Computed values

InGaZnO4 (space group P2/m), F on O's site next to interstitial F, Ga and Zn ordered in rows, charge +1, spin 1/2, on the O site with 2 Ga and 2 Zn at a mean 1.99 Å, about C1 symmetry, nucleus: Zn with 5 O at 1.96 to 2.13 Å, 2.13 Å from the atom with the most spin by r2SCAN on HSE06 geometries (remark: the isotropic part lacks core polarization) → isotropic ⁶⁷Zn hyperfine coupling a -21.8 MHz, axial ⁶⁷Zn hyperfine coupling b (A∥ = a + 2b) 1.79 MHz
wurtzite ZnO, vacancy-indium pair (Vac_Zn–In_Zn), charge +1, spin 1, about Cs symmetry, nucleus: Zn with 4 O at 1.94 to 2.00 Å, 2.0 Å from the atom with the most spin, mean of 2 alike, the higher in isotropic coupling's size of 2 such by DFT-HSE06 (remark: the isotropic part lacks core polarization) → isotropic ⁶⁷Zn hyperfine coupling a -9.79 MHz, axial ⁶⁷Zn hyperfine coupling b (A∥ = a + 2b) -0.95 MHz